Calculated properties

Compound  Symmetry  System  Theory  Ionization potential [eV]
AmOCl  P4/nmm  (100) surface, 3.9 Å film  hybrid DFT (HSE06)  6.1
TeSe2  R-3m  sheet, 5 layers  r2SCAN+D3(BJ)  5.6